DFT results

## •N≡Ga3 dangling bond with an added F, near the interface of SiO2 on polar-face GaN, 1.1 Å from the SiO2/N-face GaN(000-1) interface (interface 2), on the GaN side
HISS results
remark: one site in one model; the site was built around H, so may be tight; a lower structure may be missing; not checked against measurements
F binding energy at fixed charge state q = 0 (free-atom reference, positive = bound): 1.88 eV
E_bind(F) (isolated-atom reference, exothermic positive, EF at midgap of GaN): 1.88 eV

## [Ce(C5H7O2)2(H2O)4]⁺ in aqueous solution, square antiprismatic, doublet, ligand bound by 4 carbonyl O; ligand, in any protonation state: acetylacetonate
ωB97M-V/SMD//B3LYP-D4 with no outer waters results
IAO charge on Ce: 1.38 e
mean intrinsic atomic orbital charge per acetylacetonate ligand: -0.48 e
average H2O ligand charge (IAO): 0.14 e
highest IAO charge on any H atom: 0.426 e
spin population on Ce: 1.01

## As at the Σ7 (321)[-111] STGB of bcc Mo, solute on the roomiest Mo site, 0.93 nm² of boundary per solute atom
r²SCAN results
remark: this method missed its lab check
segregation energy relative to a substitutional site in bulk Mo (negative = favorable segregation): -0.57 eV

## a-In-Zn-O (cation ratio In:Zn = 5:1), O atom (bonded to 4 In; 2.73 Å from the defect) at an O vacancy with one H 2.8 Å away (charge -1; as H on metal; the missing O was bonded to 2 In and 1 Zn; the metals nearest to the vacant site are In at 1.8 Å, Zn at 1.9 Å, In at 2.5 Å, Zn at 2.7 Å and In at 3.6 Å)
LAK on r2SCAN geometries results
remark: such values missed their lab check; a learned potential made the glass; it may ionize in a larger cell; metals trap two of the electrons, and in HSE06 such forms are almost never as stable as charge +1
C_Q (e²qQ/h) of ¹⁷O: 2.04 MHz